α-ThSi2-type LaSi2 was studied in HISS, where its density of states within about 0.2 eV of the Fermi level equals 0.392 states/eV per atom.
Within HISS, HfTaSeTe3 (Pm) (ε_biax = +2% in the (001) plane) is found to have a density of states within about 0.2 eV of the Fermi level of 0.338 states/eV per atom.
Within PBEsol, Fe2Sn (P-3m1) is found to have a density of states within about 0.2 eV of the Fermi level of 0.729 states/eV per atom, a mean Fermi velocity of 4.157 10⁵ m/s, a spin polarisation near the Fermi level of -43.75 %, a shear modulus (Hill average) of 34.22 GPa, a Young's modulus (Hill average) of 94.97 GPa and an elastic constant C11 of 244.1 GPa.
Ir3Co4 (R3m) (-1% [1-100] uniaxial strain) was studied in HSEsol, where its density of states within about 0.2 eV of the Fermi level equals 0.391 states/eV per atom, its spin polarisation near the Fermi level equals -5.39 % and its largest spin moment on one atom equals 2.202 μB.
Within mBEEF, Co7PdNi2 (P3m1) is found to have a density of states within about 0.2 eV of the Fermi level of 0.698 states/eV per atom, a spin polarisation near the Fermi level of -59.95 % and a largest spin moment on one atom of 1.965 μB.
Hf5C4N (Immm) was studied in r2SCAN, where its density of states within about 0.2 eV of the Fermi level equals 0.133 states/eV per atom, its shear modulus (Hill average) equals 206.1 GPa, its Young's modulus (Hill average) equals 486.3 GPa, its Poisson's ratio (Hill average) equals 0.179, its longitudinal speed of sound in a polycrystal equals 6.406 km/s and its transverse speed of sound in a polycrystal equals 4.004 km/s.
Within TPSS, CaAgS2 (P4/mmm) is found to have a density of states within about 0.2 eV of the Fermi level of 0.350 states/eV per atom and a mean Fermi velocity of 6.247 10⁵ m/s.
Within HSE06, Ru6PtNi2 (P-3m1) (at 6 GPa) is found to have a density of states within about 0.2 eV of the Fermi level of 0.841 states/eV per atom.
Within PBEsol, Sc2RuPt (Fm-3m) is found to have a density of states within about 0.2 eV of the Fermi level of 0.296 states/eV per atom, a mean Fermi velocity of 5.295 10⁵ m/s, a shear modulus (Hill average) of 61.66 GPa, a Young's modulus (Hill average) of 164.0 GPa, an elastic constant C11 of 228.8 GPa and an elastic constant C12 of 127.1 GPa.
Pt7Ni (Fm-3m) (-1% uniaxial strain along [111]) was studied in r2SCAN, where its density of states within about 0.2 eV of the Fermi level equals 1.402 states/eV per atom, its spin polarisation near the Fermi level equals -32.02 % and its largest spin moment on one atom equals 1.119 μB.
Within PBEsol, Hf3RuRh2 (P4/mmm) is found to have a density of states within about 0.2 eV of the Fermi level of 0.747 states/eV per atom.
In3GaTe3Se (Cm) (+0.75% uniaxial strain along [010]) was studied in LDA, where its density of states within about 0.2 eV of the Fermi level equals 0.417 states/eV per atom.
Within PBEsol, V5MnFe4 (P4/mmm) (+3% biaxial (001) strain at constant perpendicular cell length) is found to have a density of states within about 0.2 eV of the Fermi level of 1.179 states/eV per atom, a spin polarisation near the Fermi level of 55.76 %, a largest spin moment on one atom of 1.118 μB, an energy relative to the unstrained cell of 31.42 meV/atom and a mean in-plane stress, positive in tension of 13.73 GPa.
V4CrCo3 (P4/mmm) was studied in PBEsol, where its density of states within about 0.2 eV of the Fermi level equals 0.990 states/eV per atom, its spin polarisation near the Fermi level equals 51.91 % and its largest spin moment on one atom equals 1.202 μB.
Within BLYP, TaRhNiZn (I-4m2) (cell parameters taken from TaRhPtZn) (remark: doubtful: the average over energy may be far from the value at the Fermi level itself, and can even change the other way) is found to have a density of states within about 0.2 eV of the Fermi level of 0.719 states/eV per atom and a mean Fermi velocity of 1.560 10⁵ m/s.
Ba2Au6SiGe (P4mm) (under an applied pressure of 8 GPa) was studied in LDA (remark: doubtful: the k-mesh, or the interpolation on it, may be too coarse), where its density of states within about 0.2 eV of the Fermi level equals 0.414 states/eV per atom.